Computed values

Within BLYP, iridium platinum palladium silicide (Ir2Pt3PdSi3) in Amm2, orthorhombic is found to have a mean density of states in a window of roughly ±0.2 eV centred on EF of 0.446 states/eV per atom.
Ti2MnFe intermetallic in P4/mmm, tetragonal was studied in DFT-LDA, where its mean density of states in a window of roughly ±0.2 eV centred on EF equals 0.795 states/eV per atom, its Fermi-surface average of vF equals 3.338 10⁵ m/s, its spin polarisation near the Fermi level equals -13.47 % and its maximum site-projected spin moment equals 0.284 μ_B.
Within r2SCAN meta-GGA, bcc Fe in Im-3m, cubic (uniaxial strain ∥ [001]: -3.6%) is found to have a mean density of states in a window of roughly ±0.2 eV centred on EF of 0.728 states/eV per atom, a Fermi-surface average of vF of 4.462 10⁵ m/s, a spin polarisation near the Fermi level of -64.67 %, a maximum site-projected spin moment of 2.779 μ_B, a strain energy of 3.636 meV atom⁻¹ and a stress along the uniaxial loading direction (positive for tension) of -3.080 GPa. Experiment gives unstrained Fe (α, Im-3m) an ordered moment of 2.175 μB (for Fe, 300 K, spin moment).
A nanosheet of hafnium zirconium tin selenide (HfZrSn2Se8) was studied in DFT (PBEsol), where its mean density of states in a window of roughly ±0.2 eV centred on EF equals 0.190 states/eV per atom.
Th2In intermetallic in I4/mcm, tetragonal was studied in r2SCAN meta-GGA, where its mean density of states in a window of roughly ±0.2 eV centred on EF equals 0.948 states/eV per atom.
Within DFT (PBE), AgAl4 in P-6m2 (-1% biaxial strain in the (11-20) plane) is found to have a mean density of states in a window of roughly ±0.2 eV centred on EF of 0.369 states/eV per atom.
Within DFT-LDA, ZrCu in Pm-3m (-1.5% biaxial strain in the (001) plane) is found to have a mean density of states in a window of roughly ±0.2 eV centred on EF of 1.264 states/eV per atom, a Fermi-surface average of vF of 3.262 10⁵ m/s and a mean in-plane normal stress in the tension-positive convention of -0.549 GPa.
Within AM05, tungsten nitride (WN) in P63/mmc, hexagonal is found to have a mean density of states in a window of roughly ±0.2 eV centred on EF of 0.396 states/eV per atom and a Fermi-surface average of vF of 8.053 10⁵ m/s.
Within DFT (PBEsol), cerium lanthanum iron silicide (CeLaFe2Si2) in P4mm, tetragonal (remark: doubtful) is found to have a mean density of states in a window of roughly ±0.2 eV centred on EF of 0.799 states/eV per atom.
Pt2Si3C3Sn2 in P3m1, trigonal (ε_biax = +2.4% in the (11-20) plane) was studied in optB88-vdW, where its mean density of states in a window of roughly ±0.2 eV centred on EF equals 0.305 states/eV per atom.
Heusler MnCo2Si was studied in DFT (PBE), where its mean density of states in a window of roughly ±0.2 eV centred on EF equals 0.307 states/eV per atom, its Fermi-surface average of vF equals 5.157 10⁵ m/s, its spin polarisation near the Fermi level equals 99.80 %, its maximum site-projected spin moment equals 2.990 μ_B, its Drude plasma energy ħω_p averaged over directions equals 4.578 eV and its directionally averaged resistivity–mean free path product equals 12.99 10⁻¹⁶ Ω m². Experimentally, it has an ordered moment of 3.6 μB (L21, for Mn).
Hf2Nb3C2N3 in R3m, rhombohedral (P = 6 GPa) was studied in DFT-LDA, where its mean density of states in a window of roughly ±0.2 eV centred on EF equals 0.310 states/eV per atom.
Within DFT (PBEsol), GeGa2Te4 in I-4m2, tetragonal (in the GeSb2Te4 lattice) is found to have a mean density of states in a window of roughly ±0.2 eV centred on EF of 0.643 states/eV per atom.
FeIr2Ni intermetallic in P-6m2, hexagonal was studied in revPBE, where its mean density of states in a window of roughly ±0.2 eV centred on EF equals 1.059 states/eV per atom, its Fermi-surface average of vF equals 3.272 10⁵ m/s, its spin polarisation near the Fermi level equals 36.32 % and its maximum site-projected spin moment equals 1.924 μ_B.
vanadium silicide (VSi) in Amm2, orthorhombic was studied in DFT (PBE), where its mean density of states in a window of roughly ±0.2 eV centred on EF equals 0.557 states/eV per atom, its Fermi-surface average of vF equals 4.404 10⁵ m/s and its total energy with respect to the Cmmm structure equals -31.94 meV atom⁻¹.
Within r2SCAN meta-GGA, TiMo intermetallic in Pm-3m, cubic is found to have a mean density of states in a window of roughly ±0.2 eV centred on EF of 1.728 states/eV per atom, a Fermi-surface average of vF of 4.232 10⁵ m/s and a total energy with respect to the Cmmm structure of 61.29 meV atom⁻¹.